DFT results

| Crystal | Space group | Case | Method | Result |
|---|---|---|---|---|
| Ga3Ir | P42/mnm, No. 136 | Ir-193 Mossbauer data | r2SCAN meta-GGA | isomer shift at Ir nuclei with respect to a metallic Ir absorber -0.46 mm/s |
| Pb3IrO7 | Cmcm | 193Ir Mössbauer spectrum | r2SCAN meta-GGA | isomer shift at Ir nuclei with respect to a metallic Ir absorber -0.33 mm/s |
| Ga2IrTi3 | P4/mmm, No. 123 | Ir-193 Mossbauer data | r2SCAN meta-GGA | isomer shift at Ir nuclei with respect to a metallic Ir absorber 1.31 mm/s |
| Sr2Ir2Ga | C2/c | 193Ir Mössbauer spectrum | r2SCAN meta-GGA | isomer shift at Ir nuclei with respect to a metallic Ir absorber 1.38 mm/s |
| Co2Ir | Cmcm | 193Ir Mössbauer spectrum | r2SCAN meta-GGA | isomer shift at Ir nuclei with respect to a metallic Ir absorber 0.81 mm/s |
| Bi2IrZr4 | I4/mcm, No. 140 | Ir-193 Mossbauer data | r2SCAN meta-GGA | isomer shift at Ir nuclei with respect to a metallic Ir absorber 2.06 mm/s |
| IrGdRb2O6 | Fm-3m, No. 225 | Ir-193 Mossbauer data | r2SCAN meta-GGA | isomer shift at Ir nuclei with respect to a metallic Ir absorber 1.52 mm/s |
| GaIrCoTi | F-43m, No. 216 | Ir-193 Mossbauer data | r2SCAN meta-GGA | isomer shift at Ir nuclei with respect to a metallic Ir absorber 0.82 mm/s |
| Ga4Ir2RuCa | R-3m, No. 166 | Ir-193 Mossbauer data | r2SCAN meta-GGA | isomer shift at Ir nuclei with respect to a metallic Ir absorber -0.32 mm/s |
| IrRhLa2 | Amm2, No. 38 | Ir-193 Mossbauer data | r2SCAN meta-GGA | isomer shift at Ir nuclei with respect to a metallic Ir absorber 2.31 mm/s |
| ZnIrRhBa | R3m, No. 160 | Ir-193 Mossbauer data | r2SCAN meta-GGA | isomer shift at Ir nuclei with respect to a metallic Ir absorber 0.90 mm/s |
| Ga4Pd3IrCa2 | P-4m2, No. 115 | Ir-193 Mossbauer data | r2SCAN meta-GGA | isomer shift at Ir nuclei with respect to a metallic Ir absorber -0.09 mm/s |
| IrRb4F10 | I4/m, No. 87 | Ir-193 Mossbauer data | r2SCAN meta-GGA | isomer shift at Ir nuclei with respect to a metallic Ir absorber -0.68 mm/s |
| IrFe5Si2 | P-4m2, No. 115 | Ir-193 Mossbauer data | r2SCAN meta-GGA | isomer shift at Ir nuclei with respect to a metallic Ir absorber 0.23 mm/s |
| IrNiBiO6 | P42nm, No. 102 | Ir-193 Mossbauer data | r2SCAN meta-GGA | isomer shift at Ir nuclei with respect to a metallic Ir absorber 0.11 mm/s |
| GaIrRuFe | F-43m, No. 216 | Ir-193 Mossbauer data | r2SCAN meta-GGA | isomer shift at Ir nuclei with respect to a metallic Ir absorber -0.49 mm/s; quadrupolar splitting for Ir 0.00 mm/s |
| IrCo5Mn6 | Immm, No. 71 | Ir-193 Mossbauer data | r2SCAN meta-GGA | isomer shift at Ir nuclei with respect to a metallic Ir absorber 1.37 mm/s |
| Ga9Ir2Ba | P6/mmm, No. 191 | Ir-193 Mossbauer data | r2SCAN meta-GGA | isomer shift at Ir nuclei with respect to a metallic Ir absorber 0.26 mm/s |
| IrMnSrSi2 | I-4m2, No. 119 | Ir-193 Mossbauer data | r2SCAN meta-GGA | isomer shift at Ir nuclei with respect to a metallic Ir absorber 0.21 mm/s |
| Hf6Rh5Ir | Immm | 193Ir Mössbauer spectrum | r2SCAN meta-GGA | isomer shift at Ir nuclei with respect to a metallic Ir absorber 2.40 mm/s |
| IrBaGe | P213, No. 198 | Ir-193 Mossbauer data | r2SCAN meta-GGA | isomer shift at Ir nuclei with respect to a metallic Ir absorber 1.12 mm/s |
| Ga4IrSr | Pmma, No. 51 | Ir-193 Mossbauer data | r2SCAN meta-GGA | isomer shift at Ir nuclei with respect to a metallic Ir absorber 0.20 mm/s |
| MgIrAl2 | Cmcm | 193Ir Mössbauer spectrum | r2SCAN meta-GGA | isomer shift at Ir nuclei with respect to a metallic Ir absorber 1.28 mm/s |
| IrRh3Y2 | R-3m, No. 166 | Ir-193 Mossbauer data | r2SCAN meta-GGA | isomer shift at Ir nuclei with respect to a metallic Ir absorber 1.38 mm/s |
| Zn5IrY6 | Cmmm, No. 65 | Ir-193 Mossbauer data | r2SCAN meta-GGA | isomer shift at Ir nuclei with respect to a metallic Ir absorber 1.78 mm/s |
| GaPtIrMg | F-43m, No. 216 | Ir-193 Mossbauer data | r2SCAN meta-GGA | isomer shift at Ir nuclei with respect to a metallic Ir absorber -0.91 mm/s; quadrupolar splitting for Ir 0.00 mm/s |
| PtIrRhFe | Pmmm, No. 47 | Ir-193 Mossbauer data | r2SCAN meta-GGA | isomer shift at Ir nuclei with respect to a metallic Ir absorber 0.24 mm/s |
| Ir2La2AsPO2 | P4mm, No. 99 | Ir-193 Mossbauer data | r2SCAN meta-GGA | isomer shift at Ir nuclei with respect to a metallic Ir absorber -0.67 mm/s |
| ScIr2Ga7 | I4/mmm | 193Ir Mössbauer spectrum | r2SCAN meta-GGA | isomer shift at Ir nuclei with respect to a metallic Ir absorber 0.54 mm/s |
| Mg3IrAg | Cmcm | 193Ir Mössbauer spectrum | r2SCAN meta-GGA | isomer shift at Ir nuclei with respect to a metallic Ir absorber 0.33 mm/s |
| Sr2IrInN | P4/mmm | 193Ir Mössbauer spectrum | r2SCAN meta-GGA | isomer shift at Ir nuclei with respect to a metallic Ir absorber 1.30 mm/s |
| In2Pd3IrY2 | P3m1, No. 156 | Ir-193 Mossbauer data | r2SCAN meta-GGA | isomer shift at Ir nuclei with respect to a metallic Ir absorber 0.47 mm/s |